First-principles data

Q: What does r2SCAN give for Zr2NbCo2 in Immm (+3.6% biaxial strain in the (001) plane)?
A: The electronic density of states near the Fermi level (within about 0.2 eV) is 0.822 states/eV per atom, the ΔE vs. the undeformed cell is 35.43 meV/atom and the mean in-plane stress (negative in compression) is 9.058 GPa.

Q: What does r2SCAN give for ZnNi2FeN in P4/mmm, #123 (remark: doubtful: two programs disagree under PBEsol)?
A: The electronic density of states near the Fermi level (within about 0.2 eV) is 0.460 states/eV per atom and the DOS spin polarization near EF is -24.11 %.

Task: estimate the r2SCAN result for C49 TiSi2 in Cmcm (+1.5% uniaxial strain along [001]).
Answer: electronic density of states near the Fermi level (within about 0.2 eV) 0.251 states/eV per atom, ΔE vs. the undeformed cell 2.849 meV/atom and applied uniaxial stress (σ > 0 for tension) 4.187 GPa

Q: What does LDA give for Au5Ti in Cmmm, #65 (external pressure of 15 GPa)?
A: The electronic density of states near the Fermi level (within about 0.2 eV) is 0.808 states/eV per atom, the DOS spin polarization near EF is 12.68 % and the maximum local spin moment is 0.243 μ_B.

Q: What does rVV10 give for Sn3CuO4 in Amm2, #38 (fixed CdSn3O4 cell)?
A: The electronic density of states near the Fermi level (within about 0.2 eV) is 0.237 states/eV per atom.

Task: estimate the HSEsol result for Zr3LaN4 in Pm-3m, #221.
Answer: electronic density of states near the Fermi level (within about 0.2 eV) 0.255 states/eV per atom

Q: What does r²SCAN+SOC give for Cu3In in Pm-3m (on the lattice of Ag3In)?
A: The electronic density of states near the Fermi level (within about 0.2 eV) is 0.346 states/eV per atom and the mean Fermi speed is 10.60 10⁵ m/s.

Task: estimate the AM05 result for Ga2In2NSb3 in P3m1, #156.
Answer: electronic density of states near the Fermi level (within about 0.2 eV) 0.288 states/eV per atom